{"formula": "TiTaSi₄", "sg": "Amm2", "xc": "r2SCAN", "near-Fermi-level density of states (DOS, window half-width ≈ 0.2 eV) [states/eV per atom]": 0.391}
{"formula": "FeCoNi", "sg": "P3m1", "case": "+1.5% uniaxial strain along [0001]", "xc": "r2SCAN", "near-Fermi-level density of states (DOS, window half-width ≈ 0.2 eV) [states/eV per atom]": 0.946, "⟨vF⟩ [10⁵ m/s]": 3.175, "spin polarisation near the Fermi level [%]": -71.75, "maximum site-projected spin moment [μB]": 2.774}
{"formula": "SnMoSe₄", "sg": "P-6m2", "xc": "LDA", "near-Fermi-level density of states (DOS, window half-width ≈ 0.2 eV) [states/eV per atom]": 0.320}
{"formula": "HfZrC₂", "sg": "R-3m", "case": "with the lattice vectors of HfTiC₂", "xc": "r2SCAN", "near-Fermi-level density of states (DOS, window half-width ≈ 0.2 eV) [states/eV per atom]": 0.123}